Q: What does PBE0-D3(BJ)//ωB97X-D3(BJ) give for dissociative electron capture by gaseous PFBr2 to give PBr2 + F⁻ (remark: not checked against measurements)?
A: The thermochemical threshold energy at 0 K is 1.49 eV.

Task: estimate the r2SCAN-D4//ωB97X-D3(BJ) result for the gas-phase dissociative electron attachment e⁻ + CoOCl2 → CoOCl⁻ + Cl (remark: not checked against measurements).
Answer: thermochemical threshold energy at 0 K -0.19 eV

Task: estimate the ωB97M-V//ωB97X-D3(BJ) result for the gas-phase reaction e + RuFCl2 → RuFCl + Cl⁺ + 2e (remark: not checked against measurements).
Answer: thermochemical threshold energy at 0 K 15.33 eV

Task: estimate the B2GP-PLYP-D3(BJ)//ωB97X-D3(BJ) result for the gas-phase dissociative electron attachment e⁻ + AlMe2(nPr) → AlMe2⁻ + nPr (remark: not checked against measurements).
Answer: thermochemical threshold energy at 0 K 2.44 eV